compound, symmetry, theory, remark, calculated in-gap extent of unoccupied surface states below the bulk CBM [eV], calculated extent of occupied surface states into the band gap [eV], calculated energy range of the band gap covered by surface states [eV]
Zn2TaN3, Cmc21, a search for surface states (r2SCAN), -, 0.03, 0.04, 0.07
orthorhombic BiInTe, Pnma, a search for surface states (r2SCAN+rVV10), -, 0.00, 0.00, 0.00
orthorhombic MgCd2O3, Cmc21, a search for surface states (r2SCAN), may differ on a face or cut of like energy, 0.00, 0.13, 0.13
zircon-type LuVO4, I41/amd, a search for surface states (r2SCAN), -, 0.00, 0.39, 0.39
rhombohedral ScInO3, R3c, a search for surface states (r2SCAN), -, 0.22, 0.70, 0.92
mullite-type Bi2Al4O9, -, a search for surface states (r2SCAN), may differ on a face or cut of like energy, 0.00, 0.00, 0.00
orthorhombic Ba2ZnAs2, Ibam, a search for surface states (r2SCAN), -, 0.00, 0.06, 0.06
monoclinic MgZn3O4, Cm, a search for surface states (r2SCAN), -, 0.00, 0.20, 0.20